Simulation summary

formula, space group, case, functional, remark, result
rhombohedral tungsten molybdenum oxide (WMoO6), R3, "temperature: 300, mass of: W, mass: 96.0", "Boltzmann equation in r2SCAN, with W's mass set to 96", -, "average lattice thermal conductivity at 300 K (BTE, r2SCAN) with the atomic mass of one element changed 4.70 W/m-K; maximum directional κ_L at 300 K from the r2SCAN phonon Boltzmann transport equation with one element's mass modified 4.85 W/m-K; lowest directional κ_L at 300 K (r2SCAN, phonon BTE, mass of one element altered) 4.62 W/m-K; ratio of κ_ph along the most conductive direction to that along the least conductive at 300 K with one element assigned a different mass (Boltzmann transport, r²SCAN meta-GGA) 1.05; orientationally averaged lattice thermal conductivity κ_l at 300 K with monoisotopic elements and mass substitution on one species (Peierls–Boltzmann equation, r2SCAN) 4.71 W/m-K; r²SCAN BTE mode-averaged phonon linewidth normalized by frequency at 300 K with mass substitution on one element 1.95 %"
CaAl2Sb2, R-3m, "temperature: 300, mass of: Ca, mass: 173.0", "Boltzmann equation in r2SCAN+rVV10, with Ca's mass set to 173", -, "average lattice thermal conductivity at 300 K (BTE, r2SCAN) with the atomic mass of one element changed 4.89 W/m-K; maximum directional κ_L at 300 K from the r2SCAN phonon Boltzmann transport equation with one element's mass modified 5.05 W/m-K; lowest directional κ_L at 300 K (r2SCAN, phonon BTE, mass of one element altered) 4.56 W/m-K; ratio of κ_ph along the most conductive direction to that along the least conductive at 300 K with one element assigned a different mass (Boltzmann transport, r²SCAN meta-GGA) 1.11; orientationally averaged lattice thermal conductivity κ_l at 300 K with monoisotopic elements and mass substitution on one species (Peierls–Boltzmann equation, r2SCAN) 4.97 W/m-K; r²SCAN BTE mode-averaged phonon linewidth normalized by frequency at 300 K with mass substitution on one element 0.82 %"
triclinic GaSi2PO2N4, P1, "temperature: 300, mass of: Si, mass: 50.4", "Boltzmann equation in r2SCAN, with Si's mass set to 50.4", -, "average lattice thermal conductivity at 300 K (BTE, r2SCAN) with the atomic mass of one element changed 41.59 W/m-K; maximum directional κ_L at 300 K from the r2SCAN phonon Boltzmann transport equation with one element's mass modified 45.86 W/m-K; lowest directional κ_L at 300 K (r2SCAN, phonon BTE, mass of one element altered) 35.33 W/m-K; ratio of κ_ph along the most conductive direction to that along the least conductive at 300 K with one element assigned a different mass (Boltzmann transport, r²SCAN meta-GGA) 1.30; orientationally averaged lattice thermal conductivity κ_l at 300 K with monoisotopic elements and mass substitution on one species (Peierls–Boltzmann equation, r2SCAN) 42.10 W/m-K; r²SCAN BTE mode-averaged phonon linewidth normalized by frequency at 300 K with mass substitution on one element 0.59 %"
tetragonal tin iridium oxide (Sn2IrO6), P42/mnm, "temperature: 300, mass of: Sn, mass: 72.6", "Boltzmann equation in r2SCAN, with Sn's mass set to 72.6", without scattering by spins, "average lattice thermal conductivity at 300 K (BTE, r2SCAN) with the atomic mass of one element changed 32.98 W/m-K; maximum directional κ_L at 300 K from the r2SCAN phonon Boltzmann transport equation with one element's mass modified 40.70 W/m-K; lowest directional κ_L at 300 K (r2SCAN, phonon BTE, mass of one element altered) 29.13 W/m-K; ratio of κ_ph along the most conductive direction to that along the least conductive at 300 K with one element assigned a different mass (Boltzmann transport, r²SCAN meta-GGA) 1.40; orientationally averaged lattice thermal conductivity κ_l at 300 K with monoisotopic elements and mass substitution on one species (Peierls–Boltzmann equation, r2SCAN) 33.62 W/m-K; lattice thermal conductivity along the a axis at 300 K from the Boltzmann transport equation in r2SCAN with the atomic mass of one element changed 29.13 W/m-K"